crystal; symmetry; system; method; lowest q = 0 optical phonon frequency ν_opt (minus sign if imaginary) [cm^-1]; average high-frequency dielectric constant; long-wavelength index of refraction (isotropic average)
K2LuGaO4; P2/m; on the lattice of K2LuInO4; r²SCAN; -94.15; 3.622; 1.903